With r²SCAN+rVV10, we obtain for a free-standing (11-20) film of 10 cation layers cut from wurtzite (P63mc) GaN (with 3 HF taken up on each face per 29 Å² cell) (remark: not checked against measurements; some molecules are loosely bound and turn easily; sensitive to the arrangement of H; the k-mesh can miss a band edge) an electron affinity χ referenced to the bulk CBM on the side with the higher vacuum level of 5.48 eV and a bulk-based EA of the surface with the lower E_vac of 4.22 eV. Calculations on aqueous [WO2(C2H5O2)(OH)(H2O)] (distorted octahedral, singlet, ligand bound by 1 alcohol O and 1 alcohol OH, protonated at coordinated alcohol O; ligand, in any protonation state: ethylene glycol) with ωB97M-V/SMD//B3LYP-D4 with no outer waters yield a Wiberg bond order from W to the ligand's alcohol O of 0.76, a Wiberg bond order from W to the ligand's alcohol OH of 0.21, a W–O(oxo) Wiberg bond order of 1.64, a Wiberg index for the tungsten–hydroxide bond of 0.76 and a tungsten–water Wiberg bond order (WBO) of 0.19. With ωB97M-V//r²SCAN+rVV10, we obtain for the reaction Ru(chd)(CO)3 → Ru(chd)(CO)2* + CO (Ru(chd)(CO)3 = tricarbonyl(1,3-cyclohexadiene)ruthenium) at a full inhibitor layer of acetylacetone (enol) (bound by Hacac + NH2* → C5H7O2* + NH3; 3.4 per nm²), less one molecule per cell, on a-Si3N4 with 4.3 NH2/nm² and 4.3 NH/nm² (1.16 nm² cell) (remark: not checked against measurements; a lower path may exist; from a constrained structure, not a true saddle; its edge-sharing tetrahedra may be unusually reactive; one patch of a glass that a learned potential made; the slab has a lower form) an energy of the transition state with respect to the separated reactants of 1.27 eV, an activation energy from the adsorbed state of 2.13 eV and an inhibitor-induced shift in transition-state energy (inhibited minus uninhibited surface, each at its best site) of 0.51 eV. Calculations on indium-doped zinc blende AlN, 8.33 at.% on the cation sublattice (stress-free, one quasi-random Al44In4N48 cell) with HSE06 on r²SCAN+rVV10 geometries (remark: not checked against measurements) yield a valence band offset relative to the wurtzite phase (anion-aligned) of 0.01 eV and a ΔE_c relative to wurtzite (anion-aligned) of -0.48 eV. Calculations on one H2 molecule in Si22C22O33H66 supercell representing low-k OSG (SiCOH) with one terminal methyl per Si (at one cell's bottleneck, centred 1.32 Å from the nearest atom of the undisturbed glass, closest contact H to H 2.02 Å) with transition-state theory on r²SCAN+rVV10 (remark: not checked against measurements; the glass is a bond-switching model; uncertain by an order of magnitude or more; a real film may be far more permeable) yield a cell-specific log10 permeability (mol/(m s Pa), dilute gas, T = 25 °C) of -18.3, a cell-specific log10 permeability (mol/(m s Pa), dilute gas, T = 200 °C) of -16.2 and a cell-specific log10 permeability (mol/(m s Pa), dilute gas, T = 400 °C) of -15.1. Calculations on Al/Ni-terminated NiAl(110) with adsorbed CH2CCHCC with rev-vdW-DF2 yield a q_ads (Bader) of -2.24 e, an adsorption-induced work function change at a coverage of one adsorbate per 0.94 nm² of -0.39 eV and a maximum harmonic vibrational wavenumber of the adsorbate of 3051 1/cm. Calculations on the Mo_Si defect in α-molybdenum disilicide with r2SCAN (remark: not checked against measurements) yield a P_min, lowest principal value of the elastic dipole tensor P_ij (P > 0 for expansion) of 9.1 eV, a median of the three elastic dipole tensor eigenvalues (positive when the crystal tends to expand) of 9.1 eV and a maximum eigenvalue of the elastic dipole tensor P_ij (positive = expansive) of 10.9 eV. Calculations on a metal with a share of the trapped electrons at an O vacancy (charge 0) in amorphous In-Ga-Zn oxide (In:Ga:Zn = 2:1:3) with LAK on r²SCAN geometries (remark: such values missed their lab check, which had only other elements; a learned potential made the glass; some sites may ionize in a larger cell; some sites include a lasting rearrangement of the glass) yield a mean absolute ¹¹⁵In NQCC (C_Q) for 8 sites occupied by In of 274 MHz, a lowest absolute value of C_Q(¹¹⁵In) across 8 sites occupied by indium of 187 MHz, a ¹¹⁵In C_Q magnitude (max. of 8 In sites) of 461 MHz, a SD (1σ) of abs(C_Q) for ¹¹⁵In over 8 In sites of 95 MHz, a mean absolute nuclear quadrupole coupling constant C_Q of indium-115 across the 3 sites with 3 bonded oxygen neighbours of 312 MHz and a mean absolute nuclear quadrupole coupling constant C_Q of indium-115 across the 3 sites with 5 bonded oxygen neighbours of 235 MHz. With r2SCAN, we obtain for an In atom (bonded to 6 O; 2.67 Å from the defect) at interstitial H (charge -1; as a hydroxyl; nearest metals In at 2.3 Å, In at 2.7 Å, Zn at 2.8 Å, In at 2.8 Å and Zn at 3.0 Å) in amorphous In-Zn oxide (In:Zn = 1:1) (remark: not checked against measurements; a learned potential made the glass; it may ionize in a larger cell; metals trap two of the electrons, and in HSE06 such forms are almost never as stable as charge +1; includes a lasting rearrangement of the glass; without the cell's charged background, about 0.2 eV higher per unit of positive charge; with the core hole its sign may differ) an initial-state In 1s core-level shift (CLS) from the mean In binding energy in the defect-free film of 0.18 eV and an In 1s binding energy shift without final-state effects, relative to the same atom in the absence of the defect of 0.07 eV. With HSE06+D3(BJ)//r²SCAN+rVV10, we obtain for 4-atom Ag cluster on H-covered Si(100)-(2×1), each dimer atom bearing one H (unreacted with the surface) (remark: the same calculation in r2SCAN+rVV10 missed its lab check; rests on an intact structure that is metastable against reacting with the surface; the flat form isn't level) an energy of the heaped or upright form less the flat-lying form of 0.07 eV. With HSE06, we obtain for the As_N defect in wurtzite aluminum nitride (charge +2, spin 1, about Cs symmetry, nucleus: Al with 3 N at 1.84 to 1.86 Å and 1 As at 2.31 Å, 2.31 Å from the atom with the most spin) (remark: the isotropic part lacks core polarization) a ²⁷Al isotropic hyperfine coupling constant of -10.7 MHz and an axial part b of the aluminum-27 hyperfine interaction (A∥ = A_iso + 2b) of 1.29 MHz. With PBEsol on HSE06 geometries, we obtain for an O vacancy (charge +2; 2.5 Å into the amorphous InGa3Zn2O8 from the interface; nearest its centre are O at 2.0 Å, O at 2.1 Å and Ga at 2.2 Å) in a stack of all-amorphous HfO2-on-InGa3Zn2O8 stack (remark: atoms' shifts narrowly missed their lab check; one small model of the interface; includes a wider rearrangement of the stack) a defect-induced O 1s BE shift in the initial-state approximation (one atom, 2.0 Å from the defect center) of 0.42 eV, a defect-induced O 1s BE shift in the initial-state approximation (one atom, 2.1 Å from the defect center) of 0.77 eV, a defect-induced Ga 2p BE shift in the initial-state approximation (one atom, 2.2 Å from the defect center) of 0.81 eV, a defect-induced In 3d BE shift in the initial-state approximation (one atom, 2.2 Å from the defect center) of 0.80 eV, a defect-induced Zn 2p BE shift in the initial-state approximation (one atom, 2.3 Å from the defect center) of 0.94 eV and a defect-induced O 1s BE shift in the initial-state approximation (one atom, 2.5 Å from the defect center) of 0.57 eV. Calculations on the bond scission of adsorbed HCOOH that gives HCOO* and H* on molybdenum (111) with RPBE//rev-vdW-DF2 (remark: not checked against measurements) yield a reaction energy with each species adsorbed separately of -1.08 eV. Calculations on gaseous Mo(CO)(PMe3) (name: carbonyl(trimethylphosphine)molybdenum) with ωB97M-V without VV10//ωB97X-D3(BJ) yield a total dipole moment of 5.03 D. With RPBE on r²SCAN geometries, we obtain for Rh migration by the vacancy mechanism in TiSi2 (space group Fddd) (on Ti's site, paired with a vacancy of Ti, axes a < b < c) (remark: the same calculation in r2SCAN missed its lab check; an upper bound) an activation energy for diffusion with a frozen-in vacancy concentration of 3.38 eV. With ωB97M-V//ωB97X-D3(BJ), we obtain for the gas-phase dissociation TiBr3⁺ → TiBr2 + Br⁺ (remark: not checked against measurements; unsure, as CCSD(T) disagrees) a fragmentation energy at 0 K of 6.31 eV.